With DFT-PBEsol, we obtain for MnFe6Al5 [Cmmm] (-2% biaxial strain in the (001) plane) a density of states within about 0.4 eV of the Fermi energy of 1.197 states/eV per atom, a spin polarisation of the electronic states near the Fermi level of -16.16 %, a largest local magnetic moment (spin contribution) of 1.751 μB, an E(ε) − E(0) of 9.155 meV atom⁻¹ and a mean in-plane stress (negative in compression) of -6.369 GPa.

Calculations on CrAu6In [P4/mmm] (spins ferromagnetic) with WC yield a density of states within about 0.4 eV of the Fermi energy of 0.434 states/eV per atom, a spin polarisation of the electronic states near the Fermi level of 7.61 % and a largest local magnetic moment (spin contribution) of 3.438 μB.

With hybrid DFT (HSE06), we obtain for MgAu4P2 [P4_2/mnm] a density of states within about 0.4 eV of the Fermi energy of 0.127 states/eV per atom.

Calculations on Fe2CoNiGe8 [Immm] (-0.8% biaxial strain in the (010) plane) with AM05 yield a density of states within about 0.4 eV of the Fermi energy of 0.416 states/eV per atom, a spin polarisation of the electronic states near the Fermi level of 14.20 % and a largest local magnetic moment (spin contribution) of 0.537 μB.

With hybrid DFT (HSE06), we obtain for NpAlGa [P3m1] a density of states within about 0.4 eV of the Fermi energy of 0.527 states/eV per atom, a spin polarisation of the electronic states near the Fermi level of 17.27 % and a largest local magnetic moment (spin contribution) of 3.728 μB.

With r2SCAN+D3(BJ)-ATM+SOC, we obtain for ordered Mg0.5Cd0.5Zn2Rh4Si [I4/mmm] a density of states within about 0.4 eV of the Fermi energy of 0.316 states/eV per atom.

Calculations on NbW2MoS8 [P3m1] (-2.4% uniaxial strain along [1-100]) with DFT (r2SCAN) yield a density of states within about 0.4 eV of the Fermi energy of 0.194 states/eV per atom.

With DFT-PBEsol, we obtain for Nb2MnPd9 [P4/mmm] a density of states within about 0.4 eV of the Fermi energy of 0.618 states/eV per atom, a spin polarisation of the electronic states near the Fermi level of 5.33 %, an arithmetic mean of the Voigt and Reuss shear moduli of 94.40 GPa, a VRH Young's modulus of 245.7 GPa, a second-order elastic constant C11 of 300.6 GPa and a second-order elastic constant C12 of 162.9 GPa.

With DFT (r2SCAN), we obtain for Fe5Sn2Si [Cmmm] (remark: not the ground state) a density of states within about 0.4 eV of the Fermi energy of 0.930 states/eV per atom, a spin polarisation of the electronic states near the Fermi level of -34.52 % and a largest local magnetic moment (spin contribution) of 2.668 μB.

Calculations on Cu10AlIn [P-62m] (-1% biaxial strain in the (0001) plane) with rMS-RPBEl yield a density of states within about 0.4 eV of the Fermi energy of 0.278 states/eV per atom.

Calculations on RhIn3 [P4_2/mnm] with MS-B86bl yield a density of states within about 0.4 eV of the Fermi energy of 0.311 states/eV per atom.

Calculations on Ti4ZrSe10 [P-3m1] (+2.25% shear strain between [1-100] and [11-20]) with DFT (LDA) yield a density of states within about 0.4 eV of the Fermi energy of 0.395 states/eV per atom.